Computed values

Within ωB97X-D3(BJ), gaseous RuS (name: ruthenium monosulfide) is found to have a zero-point energy of 0.033 eV and a harmonic wavenumber of 540 cm-1.
Within harmonic transition-state theory on optB88-vdW//rev-vdW-DF2, the step in which adsorbed CH2 and adsorbed O react to give adsorbed CH and adsorbed OH on Mo(111) (remark: the same calculation in rev-vdW-DF2 missed its lab check on barriers) is found to have a log10 of the forward rate constant in s⁻¹ (200 °C, per site at unit coverages) of 5.5, a log10 of the forward rate constant in s⁻¹ (300 °C, per site at unit coverages) of 6.7, a log10 of the forward rate constant in s⁻¹ (400 °C, per site at unit coverages) of 7.6 and a log10 of the backward rate constant in s⁻¹ (300 °C, per site at unit coverages) of 8.2.
Within transition-state theory on optB88-vdW//r2SCAN+rVV10, the reaction Ru(chd)(CO)3 → Ru(chd)(CO)2* + CO (Ru(chd)(CO)3 = tricarbonyl(1,3-cyclohexadiene)ruthenium) at a full inhibitor layer of bis(dimethylamino)dimethylsilane (bound by SiMe2(NMe2)2 + H* → SiC4H12N* + C2H7N; 2.1 per nm²), less one molecule per cell, on amorphous SiO2 with 4.1 OH per nm² (1.45 nm² cell, gas at 10 Pa) (remark: not checked against measurements; one patch of a glass that a learned potential made; the reference layer relaxed to a lower form; the slab has a lower form; with estimated vibrations) is found to have a Arrhenius activation energy of the reaction from the adsorbed state (250 °C) of 1.50 eV, a log10 of the rate constant of the reaction from the adsorbed state in s⁻¹ (250 °C) of 0.1, a log10 of the reverse rate constant in s⁻¹ (250 °C) of 10.9, a Arrhenius activation energy of desorption of the gaseous product (250 °C) of 0.29 eV, a log10 of the rate constant of desorption of the gaseous product in s⁻¹ (250 °C) of 10.7 and a log10 of the reaction probability per collision (250 °C) of -10.5.
Within HSE06 (partly with r2SCAN force constants) + T-matrix and Boltzmann transport, Cu on Ge's site in zinc-blende GeSi (space group F-43m) (ordered model, charge -1, no free-carrier scattering, 1e20 defects/cm³) (remark: the same calculation in r2SCAN missed its lab check on dopants that give free carriers; rough, as its electronic state depends on the k-points; the real, disordered material conducts heat much less well; the force constants are rough) is found to have a mean phonon-defect scattering rate (0.5 THz) of 0.28 ns⁻¹, a mean phonon-defect scattering rate (1 THz) of 7.9 ns⁻¹, a mean phonon-defect scattering rate (1.5 THz) of 140 ns⁻¹, a mean phonon-defect scattering rate (2 THz) of 220 ns⁻¹, a mean phonon-defect scattering rate (3 THz) of 84 ns⁻¹ and a mean phonon-defect scattering rate (4 THz) of 71 ns⁻¹.
Within r2SCAN+rVV10, SiMe2(NMe2)2 adsorbed on bare RuO2(110) (intact molecule, surface coverage 0.85 nm^-2) (remark: the slab's magnetism is unchecked; the slab's magnetism is probably much exaggerated; at best metastable, as a reacted form is lower in r2SCAN+rVV10) is found to have a deformation energy of the surface of 0.53 eV, a deformation energy of the adsorbate of 1.06 eV, an interaction energy of the deformed adsorbate and surface of -3.86 eV and a nonlocal dispersion term of the adsorption energy of -0.96 eV.
a wurtzite AlN(0001) thin-film capacitor with its top and bottom Pt(111) electrodes shorted together (thickness = 16 cation planes, misfit strain applied to the fcc Pt electrodes, abrupt interfaces and a single domain assumed) was studied in TASK on r2SCAN+rVV10 geometries (remark: not checked against measurements; an electrode reconstructed), where its out-of-plane electric field in the film (negative if it opposes the polarization) equals 0.0 MV/cm.
Within HSE, tetragonal intermetallic TiIr (space group No. 123) (structure optimized with r2SCAN) (remark: the lattice has imaginary phonons at 295 K in one or more functionals) is found to have a ballistic conductance per area (across the (001) plane) of 1.07 ×10¹⁵ S/m², a ballistic conductance per area (across the (100) plane) of 0.728 ×10¹⁵ S/m², a ballistic conductance per area (across the (110) plane) of 0.745 ×10¹⁵ S/m², a ballistic conductance per area (across the (101) plane) of 0.961 ×10¹⁵ S/m² and a ballistic conductance per area (across the (111) plane) of 0.914 ×10¹⁵ S/m².
Within r²SCAN, interfacial Si in the Ru(0001)/N-TiN(111) coincidence interface (N-terminated TiN) (one solute per 1.01 nm² of interface, lattice-matched at 16:13 surface cells with a 13.9° twist, mismatch strain of 0.3% and 0.3% taken up by TiN) (remark: this method missed its lab check; an idealized interface, with no sites tried inside the TiN) is found to have a Rice-Wang change in the work of separation per solute atom (negative if embrittling) (solute on the Ru fracture surface) of -0.59 eV and a change in the work of separation per area (solute on the Ru fracture surface) of -0.09 J/m².
The reaction N-H* + Ge2H6 → N-GeH2(GeH3)* + H2 on amorphous Si3N4 with 4.3 NH2 and 4.3 NH per nm² (1.16 nm² cell, gas at 10 Pa) was studied in transition-state theory on rev-vdW-DF2//r2SCAN+rVV10 (remark: this method missed its lab check on sticking probabilities; its edge-sharing tetrahedra may be unusually reactive; one patch of a glass that a learned potential made; the slab has a lower form; with estimated vibrations), where its log10 of the net rate per site in s⁻¹, ignoring competing reactions (150 °C) equals -15.5, its log10 of the net rate per site in s⁻¹, ignoring competing reactions (250 °C) equals -12.4, its log10 of the net rate per site in s⁻¹, ignoring competing reactions (350 °C) equals -10.2 and its log10 of the net rate per site in s⁻¹, ignoring competing reactions (450 °C) equals -8.7.
Within PBEsol on HSE06 geometries, nitrogen-site germanium in gallium nitride (GaN) (charge +2, spin 3/2, about C3v symmetry, nucleus: Ga with 4 N at 1.92 to 1.96 Å, 5.0 Å from the atom with the most spin, mean of 6 alike) (remark: the sign means little, as η is near 1) is found to have a quadrupole coupling eQVzz/h of ⁶⁹Ga of -10.8 MHz.
Within r2SCAN-D4//ωB97X-D3(BJ), the gas-phase dissociative electron attachment e⁻ + SiMe2(OSiMe3) → SiMe2⁻ + OSiMe3 (remark: not checked against measurements) is found to have a thermochemical threshold energy at 0 K of 4.01 eV.
Within HSE06//r2SCAN+rVV10, fluorinated wurtzite ZnO(0001), with 5.6 bridging F per nm², after adsorbing 5.5 HF per nm² (1.08 nm² cell) (remark: a rebuilt layer, which a real surface needn't reach; the polar slab has an unscreened field) is found to have a shift of the vacuum level from the unmodified surface (against the potential deep in the slab) of -0.88 eV.
Within ωB97M-V/SMD//B3LYP-D4 with 12 explicit outer waters, [Pt(C5H7O2)(H2O)2]+ in water (square planar, singlet, ligand bound by 2 carbonyl O; ligand, in any protonation state: acetylacetonate) is found to have a total intrinsic atomic orbital charge on the outer waters of 0.25 e.
A C atom (in C6H17HfN2O; bonded to 3 H and N; one of 2 alike) of the adsorbed product of the step O-Hf(NEtMe)3* + H2O → O-Hf(NEtMe)2(OH)* + HNEtMe (earlier: Hf(NEtMe)4 binds at O-H and loses NEtMe as HNEtMe) on hydroxylated m-HfO2(-111) with terminal and bridging OH coverages of 2.3 and 2.3 nm⁻² (coverage 0.76 × 10¹⁴ cm⁻²) was studied in r2SCAN ΔSCF on r2SCAN+rVV10 geometries (remark: not checked against measurements; the product may have lower forms), where its core-level C 1s binding-energy shift (relative to C bonded to 3 H and N in gaseous Hf(NEtMe)4) equals 0.02 eV, its initial-state part of the C 1s shift (relative to C bonded to 3 H and N in gaseous Hf(NEtMe)4) equals 0.61 eV and its final-state (screening) part of the C 1s shift (relative to C bonded to 3 H and N in gaseous Hf(NEtMe)4) equals -0.59 eV.
The band of the C-C stretch of CH bonded to two C and Ru (the higher in wavenumber of 2 such; 2 modes per cell) at the reacting site after the step Si-H* + RuCp2 → Si-Ru(C5H5)* + CpH on Si(100)-(2×1), with one H on each dimer atom (1.2 nm² cell) was studied in GGA-PBEsol (remark: the product may have lower forms), where its mean length of the stretching bonds equals 1.435 Å.
the gas-phase reaction MoOI4 → MoOI3 + I was studied in r2SCAN+rVV10//PBE0-D3(BJ) (remark: not checked against measurements), where its reaction enthalpy at 298 K equals 94.2 kJ/mol.
thermal ALD of CuAl2 on Al-terminated θ-CuAl2(001) from Cu(acac)2, then Al(C2H5)3 (doses: 10 Pa for 2 s then 100 Pa for 10 s, with 5 s purges, acac: acetylacetonate) was studied in a mean-field microkinetic model on optB88-vdW//rev-vdW-DF2 (worse than guessing on published processes) (remark: this model missed its lab check; the precursor already loosens a ligand as it lands; the model has no sink for the precursor's carbon, so any that stays limits growth; saturation is unsure, as dense layers rebuild the surface; no growth of CuAl2, with solid C favoured; that may be false, as this functional puts deposition too far uphill; the co-reactant alone keeps depositing its own metal), where its net Al growth per cycle (400 °C) equals 0.00 atoms/nm² and its net Cu growth per cycle (400 °C) equals 0.00 atoms/nm².
The reaction [C5H5N]* + Ru(dmbd)(CO)3 → [C5H5N]Ru(dmbd)(CO)2* + CO (Ru(dmbd)(CO)3 = tricarbonyl(2,3-dimethylbutadiene)ruthenium) at a full inhibitor layer of pyridine (bound by pyridine → pyridine*; 2.5 per nm²) on bare (0001) face of ruthenium (supercell area 1.57 nm², p_gas = 10 Pa) was studied in transition-state theory on optB88-vdW//r2SCAN+rVV10 (remark: not checked against measurements; from a constrained structure, not a true saddle; with estimated vibrations), where its Arrhenius activation energy of the reaction from the adsorbed state (250 °C) equals 1.62 eV, its log10 of the rate constant of the reaction from the adsorbed state in s⁻¹ (250 °C) equals -3.9, its log10 of the reverse rate constant in s⁻¹ (250 °C) equals 9.7 and its log10 of the reaction probability per collision (250 °C) equals -15.4.
Within r2SCAN on r2SCAN+rVV10 geometries, a free-standing Hf0.5Zr0.5O2 slab (parent phase: monoclinic P21/c, orientation: (-111), cation layers: 5) (alternating Hf and Zr planes, 3 HCl adsorbed per 44 Å² cell on each surface) (remark: not checked against measurements) is found to have a surface energy (mean of both faces, relative to the crystal and free HCl at 0 K) of -0.24 J/m², an energy relative to the bulk monoclinic (P21/c) phase and free HCl at 0 K of -66.1 meV per cation and an energy change from the bare film (per HCl taken up, negative if favorable) of -1.315 eV.
Within ωB97M-V//PBE0-D3(BJ), the gas-phase reaction In(NMe2)2(OiPr) → In(NMe2)2 + OiPr (remark: not checked against measurements) is found to have a bond dissociation enthalpy at 298 K of 309.0 kJ/mol, a Gibbs energy of reaction at 298 K and 1 bar of 255 kJ/mol, a Gibbs energy of reaction at 500 K and 1 bar of 214 kJ/mol and a Gibbs energy of reaction at 700 K and 1 bar of 173 kJ/mol.
gaseous Ge(NH2)4 (name: tetraaminogermane) was studied in ωB97M-V//ωB97X-D3(BJ), where its N 2p share of the orbital emptied by vertical ionization equals 98 % and its root-mean-square radius of the orbital emptied by vertical ionization equals 2.1 Å.
Intact adsorbed MgCp2 on bare amorphous InGaZnO4 substrate (coverage 0.86 × 10¹⁴ cm⁻²) was studied in r2SCAN on r2SCAN+rVV10 geometries (remark: one small patch, and a learned potential made the glass; partly dissociated, with a bond stretched by over 18%; at best metastable, as a reacted form is lower), where its shift of the vacuum level by the adsorbate (relative to the adsorbate-free surface) equals -0.56 eV.
splitting of chemisorbed SiCl3 into adsorbed SiCl2 and a chlorine adatom on Si-terminated WSi2(112) with the tetragonal structure was studied in harmonic transition-state theory on rev-vdW-DF2 (remark: this method missed its lab check on barriers), where its log10 of the forward rate constant in s⁻¹ (200 °C) equals 10.0, its log10 of the forward rate constant in s⁻¹ (300 °C) equals 10.5, its log10 of the forward rate constant in s⁻¹ (400 °C) equals 10.7 and its log10 of the backward rate constant in s⁻¹ (300 °C, per site at unit coverages) equals 6.9.
the gas-phase reaction Mo(OEt)6 → Mo(OH)(OEt)5 + C2H4 was studied in transition-state theory on r2SCAN-D4//PBE0-D3(BJ) (remark: not checked against measurements), where its log10 of the high-pressure rate constant in s⁻¹ (200 °C) equals -13.0, its log10 of the high-pressure rate constant in s⁻¹ (300 °C) equals -8.3 and its log10 of the high-pressure rate constant in s⁻¹ (400 °C) equals -5.0.